{"formula": "the reaction Al(CH3CH(CH2)CH3)Cl2* → AlCl2* + CH3CH(CH2)CH3* on Al-terminated D023-ZrAl3(110)", "xc": "rev-vdW-DF2", "remark": "this method missed its lab check", "activation barrier relative to the adsorbed reactant [eV]": 0.46, "E_TS − E(gas-phase reactant) [eV]": -1.64}
{"formula": "SiH3Cl(ads) → SiH3(ads) + Cl(ads) on Si-terminated NbSi2(10-12), N(CH3)2-precovered at 3.9 nm⁻²", "case": "supercell area of 1.53 nm²", "xc": "r2SCAN+rVV10//rev-vdW-DF2", "remark": "the same calculation in rev-vdW-DF2 missed its lab check on clean surfaces' barriers; an adsorbed state may be short-lived; the layer rearranges into a higher form than its reference, and a lower one may exist; only an estimate, as no saddle converged", "activation barrier relative to the adsorbed reactant [eV]": 0.17}
{"formula": "I transfer from adsorbed NiI2 to the Ni/Si-terminated NiSi(010) surface (unit cell with b < a < c) to give NiI* and I*", "xc": "RPBE//rev-vdW-DF2", "activation barrier relative to the adsorbed reactant [eV]": 0.16}
{"formula": "Si3H8* dissociation into SiH3SiHSiH3* and H* on Si-terminated CoSi2(111) with 9.0 preadsorbed Cl atoms per nm²", "case": "supercell area of 1.12 nm²", "xc": "r2SCAN+rVV10//rev-vdW-DF2", "remark": "the same calculation in rev-vdW-DF2 missed its lab check on clean surfaces' barriers; the surface itself rearranges; the layer rearranges into a higher form than its reference, and a lower one may exist; may include a further rebuilding of the surface", "activation barrier relative to the adsorbed reactant [eV]": 2.32, "reverse barrier height, E_b,rev, from products at infinite separation on the surface [eV]": 1.68, "E_TS − E(gas-phase reactant) [eV]": 1.95}
{"formula": "the reaction Ru(cymene)(chd)* → Ru(chd)* + cymene* on Ru(0001) precovered with 5.0 H per nm²", "case": "1.59 nm² cell, chd: 1,3-cyclohexadiene, cymene: p-cymene", "xc": "optB88-vdW//rev-vdW-DF2", "remark": "the same calculation in rev-vdW-DF2 missed its lab check on clean surfaces' barriers; the search may have missed a lower arrangement of the layer; DFT didn't follow the whole path", "activation barrier relative to the adsorbed reactant [eV]": 1.00}
{"formula": "reaction Ni(CH2CHCH2)(Cp)* → Ni(Cp)* + CH2CHCH2* on Si-terminated NiSi2(111) precovered with 15.6 Ni per nm²", "case": "supercell area of 1.15 nm²", "xc": "r2SCAN+rVV10//rev-vdW-DF2", "remark": "the same calculation in rev-vdW-DF2 missed its lab check on clean surfaces' barriers; DFT didn't follow the whole path", "activation barrier relative to the adsorbed reactant [eV]": 0.82, "reverse barrier height, E_b,rev, from products at infinite separation on the surface [eV]": 1.13, "E_TS − E(gas-phase reactant) [eV]": -2.01}
{"formula": "splitting of chemisorbed CH3CH2CH2 into adsorbed CH3CHCH2 and a hydrogen adatom on Si-terminated Mo5Si3(110)", "xc": "RPBE//rev-vdW-DF2", "activation barrier relative to the adsorbed reactant [eV]": 1.20}
{"formula": "the reaction Ir(Me-amd)(CO)2* → Ir(CO)2* + Me-amd* on Ir(111) precovered with 15.5 Zn per nm²", "case": "1.61 nm² cell, Me-amd: N,N'-dimethylacetamidinate", "xc": "optB88-vdW//rev-vdW-DF2", "remark": "the same calculation in rev-vdW-DF2 missed its lab check on clean surfaces' barriers; DFT didn't follow the whole path", "activation barrier relative to the adsorbed reactant [eV]": 0.38, "E_TS − E(gas-phase reactant) [eV]": -1.04, "transition-state energy relative to that on the clean surface, both referenced to the gas phase [eV]": 1.99}
{"formula": "reaction Ti(N(CH3)2)2Cl* → Ti(N(CH3)2)2* + Cl* on Si/Ti-terminated Ti5Si3(0001)", "xc": "rev-vdW-DF2", "remark": "this method missed its lab check; the program warned about an electronic state", "activation barrier relative to the adsorbed reactant [eV]": 0.49}
{"formula": "COH* → OH* + C* on Hf/N-terminated HfN(100)", "xc": "RPBE//rev-vdW-DF2", "activation barrier relative to the adsorbed reactant [eV]": 0.06}
{"formula": "CH3OH* → CH3O* + H* on acac-precovered Mo(321) (1.8 acac/nm²)", "case": "1.67 nm² cell, acac: acetylacetonate", "xc": "r2SCAN+rVV10//rev-vdW-DF2", "remark": "the same calculation in rev-vdW-DF2 missed its lab check on clean surfaces' barriers; the layer has a lower arrangement that the search missed", "activation barrier relative to the adsorbed reactant [eV]": 0.31, "reverse barrier height, E_b,rev, from products at infinite separation on the surface [eV]": 2.38}
{"formula": "dissociation of Al(C2H5)3* into Al(C2H5)2* and C2H5* on the Al-terminated Al3Ta(110) slab precovered by N(CH3)2 at 2.9 per nm²", "case": "supercell area of 1.4 nm²", "xc": "rev-vdW-DF2", "remark": "this method missed its lab check on clean surfaces' barriers; it may split as it lands; the layer rearranges into a higher form than its reference, and a lower one may exist", "activation barrier relative to the adsorbed reactant [eV]": 0.17}
{"formula": "the reaction MoCp2* → Mo(Cp)* + (Cp)* on Si-terminated hexagonal MoSi2(10-11)", "xc": "r2SCAN+rVV10//rev-vdW-DF2", "remark": "the same calculation in rev-vdW-DF2 missed its lab check; the surface itself rearranges", "activation barrier relative to the adsorbed reactant [eV]": 1.25}
{"formula": "SiHCl3(ads) → SiHCl2(ads) + Cl(ads) on the Rh(100) surface", "xc": "rev-vdW-DF2", "remark": "this method missed its lab check; it probably has a faster way to split; further bonds break past the saddle", "activation barrier relative to the adsorbed reactant [eV]": 0.09, "E_TS − E(gas-phase reactant) [eV]": -0.53}
{"formula": "cyclo[CH2CH2CH2CH2CH2CH2CH2CH2]_ads → cyclo[CH2CH2CH2CH2CH2CH2CH2CH]_ads + H_ads at the platinum (111) surface", "xc": "rev-vdW-DF2", "remark": "this method missed its lab check", "activation barrier relative to the adsorbed reactant [eV]": 0.69, "E_TS − E(gas-phase reactant) [eV]": -0.15}
{"formula": "iodine loss from adsorbed SiH2I2 (SiH2I2* → SiH2I* + I*) on the Si-terminated C54-TiSi2(111) slab carrying 10.3 preadsorbed CH3/nm²", "case": "supercell area of 1.36 nm²", "xc": "r2SCAN+rVV10//rev-vdW-DF2", "remark": "the same calculation in rev-vdW-DF2 missed its lab check on clean surfaces' barriers; the surface itself rearranges; the layer rearranges into a lower form than its reference; the layer has a lower arrangement that the search missed; counts from the reactant's rearranged layer; may include a further rebuilding of the surface; the barrier may be too low, as DFT didn't follow the whole path", "activation barrier relative to the adsorbed reactant [eV]": 1.76}